{"formula": "O vacancy with 2 N in place of 2 O beside it near the interface of monoclinic HfO2(001) on amorphous SiO2", "case": "0.2 Å from interface 1 in m-HfO₂", "xc": "DFT-r2SCAN", "remark": "one site in one model; a metastable level in HSE06; involves a charge at which two N have bonded as N2 or its anion; the defect moves or rebonds away from this site; includes a wider rearrangement of the stack; the same calculation in HSE06 missed its lab check", "trap energy above the monoclinic HfO₂ valence band, +3/+2 transition [eV]": 1.35, "trap energy above the monoclinic HfO₂ valence band, +2/+1 transition [eV]": 1.99}
{"formula": "SiO₂(101) (α-cristobalite, 4.9 single silanols/nm²)", "case": "band of the bend of OH bonded to Si and Ta (mixed with the Si-O stretch of OH bonded to Si and Ta; motion of the slab's own bonds; one mode per cell) at the reacting site before the step Ta-O-H* + HfCl4 → Ta-O-HfCl3* + HCl (earlier: TaCl5 binds at O-H and loses Cl as HCl, then H2O replaces the grafted group's Cl with OH, releasing HCl (four times)), 1.6 nm² surface cell", "xc": "r2SCAN+rVV10", "relative contribution of the named vibration to the band [%]": 49}
{"formula": "titanium", "sg": "P6₃/mmc, #194", "case": "diffusion of interstitial Cr", "xc": "optB86b-vdW on r2SCAN geometries", "remark": "the same calculation in r2SCAN missed its lab check; a lower path may be missing", "energy of the highest transition state relative to the substitutional impurity [eV]": 1.17}
{"formula": "unterminated 4H-SiC(112̄0) surface", "case": "O atom (bonded to H and C, and to Si of the surface) of intact adsorbed MeOH, surface coverage 0.93 nm⁻²", "xc": "r2SCAN ΔSCF on r2SCAN+rVV10 geometries", "remark": "at best metastable, as a reacted form is lower", "O 1s BE (vs. E_vac of the adsorbate-free surface, one-point calibration to experiment) [eV]": 539.25}
{"formula": "diamond cubic elemental silicon", "case": "S–Ga complex (SSi–GaSi), charge 0, spin 1/2, about C3v symmetry, nucleus: Si with 3 Si at 2.35 Å and 1 S at 2.39 Å, with the most spin, mean of 3 alike", "xc": "r2SCAN on HSE06 geometries", "remark": "probably depends on the cell's size", "local spin population from Voronoi analysis [electrons]": 0.111}
{"formula": "hexagonal lanthanum sesquioxide", "case": "H–Hf complex (Hᵢ–Hf(La)), charge -1, spin 1/2, about Cs symmetry, nucleus: La with 7 O at 2.34 to 2.76 Å, 3.75 Å from the atom with the most spin", "xc": "DFT-HSE06", "remark": "a lower, rearranged state exists; the cell is far too small for this state", "local spin population from Voronoi analysis [electrons]": 0.086, "local s-channel spin population (PAW-sphere projection) [electrons]": 0.001, "PAW-sphere p spin population of the atom [electrons]": 0.003, "d-orbital spin population in the atom's PAW sphere [electrons]": 0.036, "f-projected spin magnetization within the atom's PAW sphere [electrons]": 0.008}
{"formula": "Sn on the Si site near the interface of SiO₂ on Si₃N₄", "case": "1.2 Å into the amorphous SiO2 from interface 2, at a site bonded to 1 N + 3 O, Fermi level at the VBM of amorphous Si3N4, against grey Sn and Si", "xc": "HISS", "remark": "one site in one model; a hybrid's energy for a metal is a doubtful reference; not checked against measurements", "ΔEf, charge state 0 [eV]": 4.69, "ΔEf, charge state -1 [eV]": 7.82, "ΔEf, charge state -2 [eV]": 11.26}
{"formula": "a Si dangling bond (backed by three O) with added Br near the interface of SiO2 on the polar faces of 4H-SiC", "case": "4.6 Å into the amorphous SiO2 from interface 1, the Si face, (0001), of 4H-SiC against SiO2", "xc": "DFT-HSE06", "remark": "one site in one model; the site was built around H, so may be tight; a lower structure may be missing; not checked against measurements", "ΔE_pass (molecular Br₂ reference, EF at 4H-SiC midgap, negative if exothermic) [eV]": -2.15, "passivation energy ΔE_pass with HBr as precursor and 1/2 H₂ as by-product (negative = exothermic), EF at midgap of 4H-SiC [eV]": -1.61}
{"formula": "InAl₃P₄", "sg": "P4̄3m, #215", "case": "Au on the Al site (AuAl), atomically ordered alloy", "xc": "DFT-HSE06", "zero-phonon line for hole capture in charge state -2 [eV]": 1.42, "lattice relaxation energy for hole capture by the -2 charge state [eV]": 0.19, "mean phonon energy of the q → q + 1 hole-capture transition with q = -2 [meV]": 33, "lower bound on the electron–phonon coupling strength (Huang–Rhys S) for hole capture at defect charge -2": 5.7, "ΔEb (classical, nonradiative hole capture, q = -2) [eV]": 2.04, "peak emission energy Eem for hole capture at charge -2 (if radiative) [eV]": 1.24}
{"formula": "bare Co(0001)", "case": "surface Co atom (bonded to H and 9 Co; level with the adsorbate-free surface's top heavy atom; one of 4 alike) beside the adsorbed product of the step SiH3* → SiH2* + H* (earlier: SiH4 dissociates at its bond to H), coverage 1.19 per nm²", "xc": "PBEsol ΔSCF on r2SCAN+rVV10 geometries", "remark": "its lab check passed, but had no case like this; the product may have lower forms; about the mean of a spin-split line", "Co 2p3/2 core-level shift with respect to the substrate line [eV]": -0.16}
{"formula": "reaction Ir(CH2CHCHCH2)(Cp)* → Ir(cyclo[CCHCHCHCH])(CH2CHCHCH2)* + H* on Ir(111) precovered with 5.6 NH per nm²", "case": "supercell area of 1.61 nm²", "xc": "harmonic transition-state theory on RPBE//rev-vdW-DF2", "remark": "the layer has a lower arrangement that the search missed; counts from the reactant's rearranged layer; the top may be too high, as its layer is in a higher form than the reactant's; the search may have missed a lower arrangement of the layer; any barrier to entering the layer is left out; may be too fast, as any rise to the separated fragments isn't counted", "log10 of the reactive sticking coefficient at 300 °C, neglecting site blocking by the layer": -16.3}
{"formula": "(0001)-oriented wurtzite-phase ZnO, surface-hydroxylated to 5.6 bridging OH groups/nm²", "case": "surface O atom (bonded to H and Zn, and to B of the adsorbate; donating an H bond to O; 0.6 Å above the adsorbate-free surface's top heavy atom) beside reacted B2H6 (rearranged), surface coverage 0.92 nm⁻²", "xc": "HSE06 ΔSCF on r2SCAN+rVV10 geometries", "remark": "its lab check passed, but had no case like this; the slab has an unscreened polarization field; the slab's own field lowers the top's lines by roughly 0.2 eV against the substrate's; other products may be lower", "O 1s BE (vs. E_vac of the adsorbate-free surface, one-point calibration to experiment) [eV]": 534.68, "O 1s core-level shift with respect to the substrate line [eV]": 1.57}
{"formula": "a-In–Ga–Zn–O with cation ratio In:Ga:Zn = 1:1:4", "case": "O atom (bonded to 1 Ga and 2 Zn; 1.71 Å from the defect) at an O vacancy holding two H (charge +2; as one H on metal and a hydroxyl; the missing O was bonded to 2 In and 2 Zn; nearest metals In at 1.9 Å, Zn at 2.1 Å, Zn at 2.2 Å, Ga at 3.1 Å and In at 3.2 Å)", "xc": "LAK on r2SCAN geometries", "remark": "such values missed their lab check; a learned potential made the glass", "C_Q(¹⁷O) [MHz]": 4.51}
{"formula": "a bilayer of MoSiGeN4 (N-Si-N-Mo-N-Ge-N from the bottom) in AbBcBbA BaAcAaB stacking", "case": "sites lettered from the bottom, anions in capitals", "xc": "DFT (LDA)", "remark": "not checked against measurements", "calculated electronic band gap [eV]": 0.7}
{"formula": "wurtzite GaN", "sg": "P63mc", "case": "F on N's site next to Mg on Ga's site, charge -1, atom: N with 3 Ga at 1.88 to 1.92 Å and 1 Mg at 2.02 Å, 2.0 Å from the defect", "xc": "HSE06 ΔSCF on r2SCAN geometries", "remark": "such values missed their lab check", "N 1s binding energy shift with respect to the pristine bulk [eV]": -1.17}
{"formula": "2-atom Bi cluster on hydroxylated monoclinic HfO₂(1̄11), with 2.3 terminal OH and 2.3 bridging OH per nm²", "case": "energetically preferred flat adsorption geometry", "xc": "r2SCAN+rVV10", "shortest Bi-Bi internuclear distance in the cluster [Å]": 2.78, "shortest interatomic distance to O in the surface [Å]": 2.37, "Bader charge transfer from the cluster to the support (positive when the cluster loses electrons) [e]": 0.16, "net Hirshfeld spin moment of the cluster [Bohr magnetons]": 0.0, "binding energy of the cluster to the surface, relative to the free cluster in the same frozen geometry (positive if bound) [eV]": 1.18}
{"formula": "amorphous In-Ga-O with In:Ga = 1:5", "case": "Ga atom (bonded to 5 O; to 4 O without the defect; 3.34 Å from the defect) at an O vacancy (charge +2; the missing O was bonded to 3 Ga; nearest metals Ga at 1.8 Å, Ga at 2.0 Å, Ga at 2.3 Å, Ga at 2.5 Å and Ga at 3.2 Å)", "xc": "HSE06 on r2SCAN geometries", "remark": "such values missed their lab check; a learned potential made the glass; includes a lasting rearrangement of the glass", "⁷¹Ga quadrupolar coupling constant C_Q [MHz]": 26.0}
{"formula": "N replacing O at the 180° (213̄0) DW in wurtzite-phase ZnO", "case": "IDB* inversion domain boundary, kinks every 2½ unit cells, wall step by motion of these kinks, defect charge -1, 1 defect per 89 Å² of wall", "xc": "r2SCAN on r2SCAN+rVV10 geometries", "remark": "not checked against measurements", "intrinsic domain-wall motion barrier (no defect) for the same wall area [eV]": 0.486}
{"formula": "a-In–Ga–Zn–O with cation ratio In:Ga:Zn = 3:2:1", "case": "O atom (bonded to 2 Ga and 1 Zn; 3.69 Å from the defect) at interstitial H (charge +1; as a hydroxyl; nearest metals Ga at 2.5 Å, In at 2.7 Å, Zn at 2.8 Å, Ga at 3.1 Å and In at 3.1 Å)", "xc": "LAK on r2SCAN geometries", "remark": "such values missed their lab check; a learned potential made the glass; includes a lasting rearrangement of the glass", "C_Q(¹⁷O) [MHz]": 4.26}
{"formula": "amorphous Ga-Zn-O with Ga:Zn = 1:2", "case": "O atom (bonded to 4 Zn; 3.66 Å from the defect) at an O vacancy holding one H (charge -1; as H on metal; the missing O was bonded to 1 Ga and 3 Zn; nearest metals Ga at 1.7 Å, Zn at 1.9 Å, Zn at 2.1 Å, Zn at 2.3 Å and Ga at 3.5 Å)", "xc": "DFT-r2SCAN", "remark": "not checked against measurements; a learned potential made the glass; metals trap two of the electrons, and in HSE06 such forms are almost never as stable as charge +1; without the cell's charged background, about 0.2 eV higher per unit of positive charge; with the core hole its sign may differ", "initial-state chemical shift of the O 1s binding energy from its mean in the defect-free film [eV]": -0.39, "initial-state ΔBE(O 1s) vs. the same atom without the defect [eV]": 0.07}
{"formula": "cubic gallium monoarsenide", "case": "Te–Ga complex (TeAs–GaAs), charge 0, spin 1/2, about Cs symmetry, nucleus: Ga with 3 As at 2.45 to 2.47 Å and 1 Ga at 2.56 Å, 2.56 Å from the atom with the most spin", "xc": "DD-PBE0 on HSE06 geometries", "local spin population from Voronoi analysis [electrons]": 0.200}
{"formula": "a-InGaZnO₄ model prepared by cooling at 3 K/ps", "case": "H on metal at an O vacancy holding two H (charge 0)", "xc": "LAK on r2SCAN geometries", "remark": "such values missed their lab check, which had only other elements; a learned potential made the glass; some sites include a lasting rearrangement of the glass", "avg. absolute ²H QCC (C_Q, 16 sites) [MHz]": 0.064, "²H nuclear quadrupole coupling constant C_Q (absolute value, minimum over 16 sites) [MHz]": 0.042, "maximum magnitude of the ²H quadrupolar coupling constant C_Q over 16 sites [MHz]": 0.089, "standard deviation (1σ) of the magnitude of the ²H quadrupolar coupling constant C_Q over 16 sites [MHz]": 0.013, "mean ²H abs(C_Q), 3 sites bonded to 1 In [MHz]": 0.058, "average of abs(C_Q) for hydrogen-2 over the 3 sites where it is bound to 1 In and 1 Zn [MHz]": 0.062}
{"formula": "the reaction cyclo[CCH2CH2CHCHCH2CH2CH]* → cyclo[CCH2CHCHCHCH2CH2CH]* + H* on Al/Cu-terminated θ-CuAl2(101)", "xc": "harmonic transition-state theory on RPBE//rev-vdW-DF2", "log10 of the forward rate constant in s⁻¹ at 200 °C": -0.9, "log10 of the forward rate constant in s⁻¹ at 300 °C": 1.3, "log10 of the forward rate constant in s⁻¹ at 400 °C": 2.9, "log10 of the reverse rate coefficient in s⁻¹ per surface site at 300 °C, for unit coverages of the reacting species": 5.6}
{"formula": "gas-phase dissociative ionization e⁻ + MoCl4(thf)2 → MoCl3(thf)2⁺ + Cl + 2 e⁻", "case": "thf: tetrahydrofuran", "xc": "r2SCAN-D4//ωB97X-D3(BJ)", "remark": "not checked against measurements", "thermodynamic threshold energy at 0 K [eV]": 9.20}
{"formula": "8-formula-unit perovskite BaTiO₃ cell containing 1 In and 1 Nb in place of Ti atoms", "case": "lowest-energy configuration found, zero stress, space group Cm, pseudocubic axes with a ≤ b ≤ c", "xc": "r2SCAN+rVV10", "remark": "not checked against measurements; includes local shifts around the defects", "average polar displacement of Ti along a [Å]": 0.086, "mean Ti polar displacement ⟨ub⟩ [Å]": 0.086, "polar displacement parallel to c averaged over titanium sites [Å]": 0.153}
{"formula": "diffusion of Mo along the Rh(111)–α-Al₂O₃(0001) coincidence boundary, Al₂O₃ being Al-terminated", "case": "coincidence-site match of 3:1 surface cells, θ = 30°, Al₂O₃ strain -2.2%, -2.2%", "xc": "DFT-r2SCAN", "remark": "this method missed its lab check; an idealized interface; the cell's two interfaces act on each other across the thin layer", "ΔE_seg (reference: most stable solute site in bulk Rh, negative = segregation favored) [eV]": -0.28}
{"formula": "rutile tin(IV) oxide", "case": "In on the Sn site (InSn), charge +1, spin 1, about C2v symmetry, nucleus: Sn with 6 O at 2.06 to 2.07 Å, 3.73 Å from the atom with the most spin, mean of 2 alike", "xc": "PBEsol on HSE06 geometries", "remark": "not a gapped ground state in this method; the isotropic part lacks core polarization", "a_iso(¹¹⁹Sn) [MHz]": 16.1, "anisotropic part (A∥ − a)/2 of the ¹¹⁹Sn hyperfine interaction [MHz]": -0.20}
{"formula": "clean tungsten (110) surface", "case": "ordered monolayer of the carboxylic acid C7H6O2 (R-COOH → RCOO* + ½ H2, R = phenyl), grafting density 4.04 molecules/nm², 2 per simulation cell", "xc": "r2SCAN+rVV10 on rev-vdW-DF2 geometries", "remark": "this kind of calculation missed its lab check; such changes were mostly too negative; a carboxylate has bent over, and binds through its carbon too; a ring has leant over, and binds through its carbons", "work-function modification Δϕ due to the coating [eV]": -1.70}
{"formula": "MoO₂Br₂ adsorbed on O-precovered (16.3 nm⁻²) Si-terminated Mo₃Si(110)", "case": "supercell area of 1.35 nm²", "xc": "rev-vdW-DF2", "remark": "the surface itself rearranges; the layer rearranges into a lower form than its reference; it may split as it lands; the layer has a lower arrangement that the search missed; the search may have missed a lower arrangement of the layer; may include a further rebuilding of the surface", "total net Bader charge summed over the adsorbate atoms [e]": -0.57, "work function change upon adsorption, ΔΦ [eV]": -0.34, "highest harmonic vibrational frequency of the adsorbate [1/cm]": 1004}
{"formula": "rhodium aluminide", "sg": "Pm3̄m, #221", "case": "Sb on the Rh site (SbRh)", "xc": "DFT-r2SCAN", "remark": "not checked against measurements; may not be converged with the cell's size", "defect formation energy of dissolved Sb, chemical potentials fixed by bulk Sb and bulk Rh [eV]": 5.71}
{"formula": "amorphous In-Ga-O with In:Ga = 2:1", "case": "Ga atom (with a share of the trapped electrons; neighbours O at 1.85, 1.88 and 1.90 Å; nearest metal In at 2.62 Å; 2.1 Å from the defect) at an O vacancy holding one H (charge -1; as H on metal; the missing O was bonded to 1 In and 2 Ga; nearest metals In at 1.5 Å, Ga at 2.1 Å, Ga at 2.1 Å, In at 3.2 Å and Ga at 3.4 Å)", "xc": "HSE06 on r2SCAN geometries", "remark": "such values missed their lab check; a learned potential made the glass; the structure isn't a minimum in HSE06; it may ionize in a larger cell; metals trap two of the electrons, and in HSE06 such forms are almost never as stable as charge +1", "⁷¹Ga quadrupolar coupling constant C_Q [MHz]": -11.2, "electric field gradient asymmetry parameter": 0.57}
{"formula": "ZrSi2", "sg": "Cmcm", "case": "Li on Zr's site", "xc": "RPBE on r2SCAN geometries", "remark": "not checked against measurements", "defect formation energy of dissolved Li, chemical potentials fixed by bulk Li and bulk Zr [eV]": 2.29}